DFT results

We ran PBEsol ΔSCF on r2SCAN+rVV10 geometries on a surface Ti atom (bonded to 5 O, and to O of the adsorbate; 0.7 Å below the adsorbate-free surface's top heavy atom) beside intact adsorbed H2O on pristine anatase TiO<sub>2</sub>(101) (coverage 0.86 per nm²) (remark: less sure for a transition metal in a compound) and found that its Ti 2p3/2 binding energy shift relative to the substrate peak is 0.07 eV.